Within r²SCAN with independent particles and HSE06's gap, where absorption reaches 1 per μm, SnCd8Hg3S12 (space group P1, No. 1) (gap: HSE06, wavelength: 589, thickness: 500) (remark: by direct transitions alone, 0.39 eV above the indirect gap) is found to have a threshold energy hν for an absorption coefficient of 1 per micron of 1.60 eV.
Within r2SCAN, the (1 0 0) surface plane of Al3Ni2Ba (space group Cmcm, No. 63) (spin-paired calculation) is found to have a γ_surf of 1.02 J m⁻².
Within HSE06, as a correction to r²SCAN, the (1 0 0) surface plane of rock-salt ScN (atoms: as cut) is found to have a HSE06 ionization potential of 4.02 eV and an electron affinity χ calculated with HSE06 of 3.12 eV.
A neutral Al-site vacancy (V_{Al}) in AlPdMg (space group Amm2, No. 38) was studied in r2SCAN, where its M_tot(with vacancy) − M_tot(pristine) equals 0.00 μ_B.
Within r2SCAN, TiO5S (space group C2/c, No. 15) is found to have a self-trapped hole level depth of 2.39 eV and a stabilisation energy of the self-trapped hole relative to the delocalised hole of 1.031 eV.
Within r2SCAN, the (100) surface of UNi (space group I213) (slab: large) is found to have an adsorption energy E_ads of S at the r2SCAN level of -3.013 eV.
The (1 0 0) surface plane of TiPb3O5 (space group P2_1, No. 4) was studied in r2SCAN, where its γ_surf equals 0.38 J m⁻².
LaYTa2P4O24S2 (space group P1, No. 1) was studied in HSE06, where its volume equals 15.7 Å^3/atom.
Within r2SCAN, TaTi3C (space group C2/m, No. 12) is found to have a net magnetization of 0.00 μB/atom.
Within derived from a search for surface states (r²SCAN), Y3TlO6 (space group R-3, No. 148) (remark: may differ on a face or cut of like energy) is found to have a surface-to-bulk band gap ratio (semilocal DFT) of 0.00 %.
The (1 3 0) surface plane of ZnNd3O (space group Cmcm, No. 63) was studied in r²SCAN+rVV10, where its electron work function equals 2.96 eV.
Ga23InZn24O24N24 (space group Cm, No. 8) was studied in r2SCAN, where its enthalpy of formation equals -1.07 eV atom⁻¹.
The (0 2 1) surface plane of Sc3BO6 (space group Pnma, No. 62) was studied in HSE06, as a correction to r²SCAN+rVV10 (remark: about 2.1 eV less on a face of like energy), where its HSE06 ionization potential equals 8.49 eV and its electron affinity χ of the lowest-energy surface calculated with HSE06 equals 2.31 eV.
CdY2 (space group I4/mmm, No. 139) was studied in r²SCAN+rVV10, where its shear modulus G equals 30 GPa and its Young's modulus (Y) equals 76 GPa.
pyrochlore Sn2Sm2O7 was studied in HSE06 (remark: 4f levels left out), where its computed direct band gap equals 4.50 eV and its computed E_g^SOC equals 4.48 eV.
Within r2SCAN, the (001) surface of HfVW (space group Imma) is found to have a γ_surf of 2.66 J m⁻².
CuCd2GaSe2S2 (space group Cm) was studied in HSE06, where its computed direct band gap equals 0.77 eV and its computed E_g^SOC equals 0.73 eV.
Within HSE06, Al11Sc12BiN24 (space group Pm, No. 6) is found to have a net magnetization of 0.00 μB/atom.
Within r2SCAN, CsGdCdS3 (space group Cmcm) is found to have a shear modulus G of 17 GPa and a Young's modulus (Y) of 43 GPa.
Al3Ag4 (space group Immm, No. 71) was studied in r2SCAN, where its volume equals 16.3 Å^3/atom.
Bi3NaO4I2 (space group Amm2, No. 38) was studied in HSE06, where its net magnetization equals 0.00 μB/atom.
Within r2SCAN, Sc6Pt5Ag (space group Immm) is found to have an enthalpy of formation of -1.15 eV atom⁻¹.
LaAgC2O6 (space group Pmc2_1, No. 26) was studied in HSE06, where its enthalpy of formation equals -1.89 eV atom⁻¹.
La4Pt3Te (space group P63/mmc) was studied in r2SCAN, where its enthalpy of formation equals -1.40 eV atom⁻¹.